Formula	Symmetry	Method	Calculated band gap [eV]
lithium hydrogen sulfide	Ama2	HSE06 hybrid DFT	4.66
FeCs3O3	Amm2	r2SCAN+rVV10	0.92